Simulation summary

An ordered monolayer of the thiol C12H26S (R-SH → RS* + H*, R = dodecyl, H* on a surface anion) on HfO₂(001) (monoclinic, clean surface) was studied in optB88-vdW on rev-vdW-DF2 geometries (remark: this kind of calculation missed its lab check; at one density or more, includes a rearrangement of the surface), where its packing density with the lower energy per molecule (2.53 vs. 3.79) equals 3.79 molecules/nm². An ordered monolayer of the thiol C10H5F17S (R-SH → RS* + ½ H2, R = 1H,1H,2H,2H-perfluorodecyl) on clean Mo(110) single-crystal surface was studied in optB88-vdW on rev-vdW-DF2 geometries (remark: this kind of calculation missed its lab check), where its surface density that minimises the energy per adsorbed molecule (2.38, 2.86 and 3.58 compared) equals 2.86 molecules/nm². An ordered monolayer of the phosphonic acid C8H19O3P (R-PO(OH)2 → RPO3* + H2, R = octyl) on clean Ru(0001) single-crystal surface was studied in r2SCAN+rVV10 on rev-vdW-DF2 geometries (remark: this kind of calculation missed its lab check), where its surface density that minimises the energy per adsorbed molecule (3.17, 3.97 and 4.54 compared) equals 3.97 molecules/nm². Within optB88-vdW on rev-vdW-DF2 geometries, an ordered monolayer of the thiol C6H5F9S (R-SH → RS* + H*, R = 1H,1H,2H,2H-perfluorohexyl, H* on a surface anion) on unmodified Cu₂O (111) surface (remark: this kind of calculation missed its lab check; a non-stoichiometric surface may be more stable; at one density or more, includes a rearrangement of the surface) is found to have a surface density that minimises the energy per adsorbed molecule (1.61, 2.15 and 3.23 compared) of 1.61 molecules/nm². Within optB88-vdW on rev-vdW-DF2 geometries, an ordered monolayer of the phosphonic acid C12H11O3P (R-PO(OH)2 → RPO3H* + H*, R = biphenyl-4-yl, H* on a surface anion) on bare α-Al2O3(0001) (remark: this kind of calculation missed its lab check; at one density or more, protons moved, so the layer isn't quite the equation's product; at one density or more, includes a rearrangement of the surface) is found to have a surface density that minimises the energy per adsorbed molecule (2.56, 3.41 and 5.11 compared) of 2.56 molecules/nm². Within BEEF-vdW on rev-vdW-DF2 geometries, an ordered monolayer of the thiol C18H38S (R-SH → RS* + H*, R = octadecyl, H* on a surface anion) on WO₃(001) (monoclinic, clean surface) (remark: this kind of calculation missed its lab check; at one density or more, protons moved, so the layer isn't quite the equation's product) is found to have a packing density with the lower energy per molecule (1.84 vs. 3.69) of 3.69 molecules/nm². Within optB88-vdW on rev-vdW-DF2 geometries, an ordered monolayer of the phosphonic acid C12H27O3P (R-PO(OH)2 → RPO3H* + ½ H2, R = dodecyl) on unmodified TiN (100) surface (remark: this kind of calculation missed its lab check) is found to have a surface density that minimises the energy per adsorbed molecule (3.2, 3.74 and 4.48 compared) of 4.48 molecules/nm². Within optB88-vdW on rev-vdW-DF2 geometries, an ordered monolayer of the carboxylic acid C7H6O2 (R-COOH → RCOO* + ½ H2, R = phenyl) on clean Cu(111) single-crystal surface (remark: this kind of calculation missed its lab check) is found to have a surface density that minimises the energy per adsorbed molecule (3.64, 4.55 and 5.21 compared) of 4.55 molecules/nm². An ordered monolayer of the silanetriol C18H40O3Si (O-H* + R-Si(OH)3 → O-Si(OH)2R* + H2O, R = octadecyl) on (0001) face of beta-Si₃N₄ covered with 6.0 OH and 6.0 NH per nm² was studied in optB88-vdW on rev-vdW-DF2 geometries (remark: this kind of calculation missed its lab check; the silanes aren't cross-linked), where its packing density with the lower energy per molecule (2 vs. 4) equals 2.00 molecules/nm². An ordered monolayer of the carboxylic acid C13H26O2 (R-COOH → RCOO* + ½ H2, R = dodecyl) on clean Co(0001) single-crystal surface was studied in r2SCAN+rVV10 on rev-vdW-DF2 geometries (remark: this kind of calculation missed its lab check), where its surface density that minimises the energy per adsorbed molecule (3.81, 4.76 and 5.44 compared) equals 5.44 molecules/nm². Within optB88-vdW on rev-vdW-DF2 geometries, an ordered monolayer of the amine C12H27N (R-NH2 → RNH2*, R = dodecyl) on bare anatase TiO2(101) (remark: this kind of calculation missed its lab check) is found to have a surface density that minimises the energy per adsorbed molecule (2.58, 3.45 and 5.17 compared) of 2.58 molecules/nm². An ordered monolayer of the phosphonic acid C8H19O3P (R-PO(OH)2 → RPO3H* + ½ H2, R = octyl) on clean Au(111) single-crystal surface was studied in rev-vdW-DF2 (remark: this kind of calculation missed its lab check; without the herringbone reconstruction), where its surface density that minimises the energy per adsorbed molecule (3.43, 3.92 and 4.58 compared) equals 4.58 molecules/nm². Within r2SCAN+rVV10 on rev-vdW-DF2 geometries, an ordered monolayer of the thiol C18H38S (R-SH → RS* + ½ H2, R = octadecyl) on clean Ag(111) single-crystal surface (remark: this kind of calculation missed its lab check; without the metal adatoms that real thiolates bind) is found to have a surface density that minimises the energy per adsorbed molecule (3.97, 4.63 and 5.56 compared) of 3.97 molecules/nm².